[PBE+D3(BJ)] SrPbSn₂O₆ (No. 121), uniaxially strained by +2% along [001]: calculated direct gap Eg,dir = 1.729 eV
[r2SCAN+D3(BJ)] Sb4S3Se3 (Pm), -0.5% uniaxial strain along [010]: effective mass of electrons = 0.39 m_0